DFT results

formula	symmetry	system	theory	remark	ionization potential (semilocal DFT) [eV]	semilocal EA [eV]
Ba₄LaAsS₄(130)	I4/m	-	r2SCAN+rVV10	-	3.52	2.52
LaHfTaW₂MoS₁₀(010)	P2₁/m	-	r2SCAN+rVV10	-	2.65	1.90
Ti₃Nb₂WO₁₄(001)	P2₁/m	-	r2SCAN+rVV10	-	9.01	7.39
Li₂BiTaO₆(110)	P2/c	-	r2SCAN+rVV10	-	7.54	5.38
LiAlP₂S₆(001)	C2	-	r2SCAN+rVV10	-	6.72	3.69
CsLiTe(100)	P4/nmm	-	r2SCAN+rVV10	-	3.95	1.40
vanadyl arsenate(001)	P4/n	-	r2SCAN+rVV10	-	8.44	5.95
GaV(P2O7)2	P21	(001) surface	r2SCAN+rVV10	-	9.23	7.76
Sr4Bi2ScAlO12	P-1	(001) surface, against: water	r2SCAN+rVV10	from the mean of two faces 2.0 eV apart	5.27	3.16
BiMgTaO6	P42nm	(110) surface	r2SCAN+rVV10	-	7.91	6.30
AlSiCN(112̄0)	P3m1	against: TiO2	r2SCAN+rVV10	-	4.42	2.98
Li2VF6	P-1	(001) surface	r2SCAN+rVV10	-	7.61	7.23
LaAcGaN₃(010)	C2/c	-	r2SCAN+rVV10	about 1.3 eV more on a face of like energy	2.32	0.25
stannic pyrophosphate(001)	P1̄	atoms: as cut	r2SCAN+rVV10	-	10.72	5.60
AlOF	Pnma	(101) surface	r2SCAN+rVV10	-	10.10	3.76
Ga3W2S7	P-6	(0001) surface, against: water	r2SCAN+rVV10	-	5.47	3.94
BiZnF7	Imma	(101) surface	r2SCAN+rVV10	from the mean of two faces 0.9 eV apart	9.50	7.91
Cd₅(SH)₂S₃BrCl(010)	Pmn2₁	-	r2SCAN+rVV10	edges about 2.0 eV higher on a face of like energy	7.73	6.09
ordered Ba₀.₅Sr₀.₅O(101̄4)	R3̄m	-	DFT-r2SCAN	-	3.60	0.57
RaTe₃O₉(001)	P2₁/m	-	DFT-r2SCAN	-	5.75	3.34
SrTh₂N₃F(0001)	R3̄m	-	r2SCAN+rVV10	-	3.26	1.63
La2O2Te	I4/mmm	(001) surface	r2SCAN+rVV10	-	6.16	3.75
CsLa₂PS₂(0001)	P3̄m1	-	r2SCAN+rVV10	-	1.61	0.21
β-trilithium vanadate(010)	-	-	r2SCAN+rVV10	-	6.73	2.28
LaAcN₂(010)	Pc	-	r2SCAN+rVV10	-	2.27	1.61
Zn2Ni(BF4)2F6	R-3	(0001) surface	r2SCAN+rVV10	-	11.17	9.25
Cd₃GaS₄Cl(001)	I4̄	-	r2SCAN+rVV10	-	8.20	6.55
RbSc₃Ta₂W₂O₁₆(100)	P2/c	-	DFT-r2SCAN	-	3.31	-0.52
K₂LiCuTe₂(100)	P4̄m2	atoms: as cut	r2SCAN+rVV10	from the mean of two faces 0.7 eV apart	3.86	2.18
NaGaTe₂(101)	I4̄2d	against: water	r2SCAN+rVV10	from the mean of two faces 0.3 eV apart	5.34	3.37
aluminium antimonate(100)	I4₁md	-	r2SCAN+rVV10	-	8.22	5.83
Cs₅HI₄(121)	P4/m	against: Si	r2SCAN+rVV10	about 0.6 eV less on a face of like energy; the crystal distorts in a learned potential	4.16	0.68